First-principles data

orthorhombic La<sub>3</sub>Zn<sub>2</sub>Ga(100) slab (Cmmm), 5.2 Å thick film by r2SCAN+D3(BJ) -> E<sub>surf</sub> 1.0 J/m^2
tetragonal Hf<sub>2</sub>WSi<sub>2</sub>(100) slab (P4/mbm), 16.5 Å thick film by rVV10 (remark: doubtful: it includes the strain energy of another functional's geometry) -> E<sub>surf</sub> 2.6 J/m^2
IrCoGe2 (Fm-3m), (110) surface, 6.3 Å film by DFT (r2SCAN) -> E<sub>surf</sub> 0.8 J/m^2
tetragonal FePt<sub>4</sub>(110) slab (I4/m), 13.0 Å thick film by DFT-PBEsol -> E<sub>surf</sub> 2.5 J/m^2
RuPtZnAl (F-43m), (110) surface, 4.2 Å film by DFT-PBEsol -> E<sub>surf</sub> 2.2 J/m^2
monoclinic Lu<sub>2</sub>Zr<sub>2</sub>O<sub>7</sub>(110) slab (C2/m), 10.9 Å thick film by hybrid DFT (HSE06) -> E<sub>surf</sub> 1.2 J/m^2
tetragonal Mg<sub>3</sub>Au<sub>2</sub>In(101) slab (P4/mmm), 9.5 Å thick film by DFT-PBEsol -> E<sub>surf</sub> 1.0 J/m^2
trigonal Ru<sub>3</sub>CuAl<sub>2</sub>(11-20) slab (P-3m1), 8.4 Å thick film by DFT (r2SCAN) -> E<sub>surf</sub> 2.3 J/m^2
tetragonal TiMnSb(001) slab (P4/nmm), 6.0 Å thick film by GAM -> E<sub>surf</sub> 0.3 J/m^2
orthorhombic TiV<sub>2</sub>Ir(110) slab (Ama2), 3.9 Å thick film by DFT-PBEsol -> E<sub>surf</sub> 2.7 J/m^2
tetragonal Mg<sub>2</sub>Zn<sub>2</sub>Al(100) slab (P4/mbm), 13.2 Å thick film by HSEsol (remark: doubtful: it includes the strain energy of another functional's geometry) -> E<sub>surf</sub> 1.1 J/m^2
orthorhombic FeAl(010) slab (Imma), 8.0 Å thick film by r2SCAN+rVV10 -> E<sub>surf</sub> 2.3 J/m^2
Pb3CdS4 (Imm2), (100) surface, 8.1 Å film by DFT-PBEsol -> E<sub>surf</sub> 0.3 J/m^2
tetragonal FrLiPo(100) slab (P4/nmm), 15.4 Å thick film by optB86b-vdW (remark: doubtful: it includes the strain energy of another functional's geometry) -> E<sub>surf</sub> 0.3 J/m^2
tetragonal YCuBC(100) slab (P4/nmm), 7.1 Å thick film by hybrid DFT (HSE06) (remark: doubtful: it includes the strain energy of another functional's geometry) -> E<sub>surf</sub> 2.0 J/m^2
Fe2Ir5Ni2 (C2/m), (110) surface, 10.6 Å film by HISS (remark: not the ground state; doubtful: it includes the strain energy of another functional's geometry) -> E<sub>surf</sub> 2.6 J/m^2